Computed values

crystal  symmetry  system  theory  remark  electron effective mass m* [m₀]
Sc2AlN3  No. 71  -  LAK  doubtful  0.37
Sn2ScNbO6  No. 123  -  GGA-PBE  doubtful  0.45
Pb2ScTaO6  Pmm2  -  GGA-PBE  -  0.32
ScInAlN3  No. 8  -  vdW-DF-C09  -  0.30
ScCu2InO4  No. 10  uniaxial strain ∥ [100]: -1.5%  GGA-PBEsol  -  0.65
CsLiSnN2  P-4m2  +1% biaxial strain in the (001) plane, other dimensions held  PBEsol+D3(BJ)  -  0.21
CrO3  Ama2  +1.6% biaxial strain in the (010) plane, other dimensions held  PBE+D3(BJ)  doubtful  8.82
ordered Sc0.375In0.25Al0.375N  No. 8  -  r²SCAN  doubtful  1.33